Simulation summary

With r²SCAN, we obtain for Ni2Rh2Pt [I4/mmm] a D_calc of 13.29 g/cm3, an E_coh of 5.20 eV/atom and a density of states at the Fermi level of 0.999 per eV per atom.
With r2SCAN+rVV10, we obtain for Cd2GaAsS2 [Cmc21] a D_calc of 4.99 g/cm3, a decomposition energy (negative if stable) of 14 meV per atom and an E_coh of 3.14 eV/atom.
Calculations on V3Mo7Se18 [R-3m] with r²SCAN yield a D_calc of 6.38 g/cm3, a decomposition energy (negative if stable) of 65 meV per atom and an E_coh of 4.29 eV/atom.
Calculations on CaTiV2O8 [P21/m] with r²SCAN yield a D_calc of 3.51 g/cm3, a decomposition energy (negative if stable) of 38 meV per atom and an E_coh of 6.14 eV/atom.
With r²SCAN, we obtain for Cu3Al [C2/m] a D_calc of 7.50 g/cm3, a decomposition energy (negative if stable) of -2 meV per atom, an E_coh of 4.02 eV/atom and a density of states at the Fermi level of 0.29 per eV per atom.
Calculations on MoTc6C [R-3] with r²SCAN yield a D_calc of 10.76 g/cm3, a decomposition energy (negative if stable) of 90 meV per atom, an E_coh of 6.30 eV/atom and a density of states at the Fermi level of 1.00 per eV per atom.
Calculations on Ca3As2F4 [Pmm2] with r²SCAN yield a D_calc of 3.74 g/cm3, an E_coh of 4.80 eV/atom and a density of states at the Fermi level of 0.102 per eV per atom.
Calculations on K4CuIn5Se10 [I-4] with r2SCAN+rVV10 yield a D_calc of 4.51 g/cm3, a decomposition energy (negative if stable) of 62 meV per atom and an E_coh of 3.34 eV/atom.